We ran HSE06 on r²SCAN geometries on an O atom (neighbours Ga at 1.88 Å (which has 4 O), Ga at 1.92 Å (3 O), Ga at 2.04 Å (5 O); 3.17 Å from the defect) at an O vacancy holding one H (charge 0; as H on metal; the missing O was bonded to 1 Ga and 2 Zn; nearest metals Zn at 1.6 Å, Ga at 1.9 Å, Zn at 1.9 Å, Ga at 3.3 Å and Ga at 3.4 Å) in non-crystalline Ga-Zn oxide of metal composition Ga:Zn = 1:1 (remark: not checked against measurements; a learned potential made the glass; this form is never the stable one in HSE06) and found that its ¹⁷O Fermi contact term is -41.9 MHz, its ¹⁷O HFC tensor principal value of least magnitude is -31.1 MHz, its ¹⁷O hyperfine coupling A<sub>yy</sub> (intermediate-magnitude principal value) is -31.6 MHz and its oxygen-17 principal hyperfine parameter A of largest magnitude is -63.1 MHz.

When an O atom (neighbours In at 2.04 Å (which has 4 O), In at 2.11 Å (4 O), In at 2.24 Å (6 O); 3.38 Å from the defect) at an O vacancy holding one H (charge 0; as H on metal; the missing O was bonded to 1 In and 2 Ga; nearest metals Ga at 1.8 Å, In at 2.2 Å, Ga at 2.3 Å, Ga at 3.3 Å and Ga at 3.7 Å) in non-crystalline In-Ga oxide of metal composition In:Ga = 1:2 is calculated with LAK on r²SCAN geometries (remark: not checked against measurements; a learned potential made the glass; this form is never the stable one in HSE06), the ¹⁷O Fermi contact term is -73.0 MHz, the ¹⁷O HFC tensor principal value of least magnitude is -55.0 MHz, the ¹⁷O hyperfine coupling A<sub>yy</sub> (intermediate-magnitude principal value) is -56.0 MHz and the oxygen-17 principal hyperfine parameter A of largest magnitude is -110 MHz.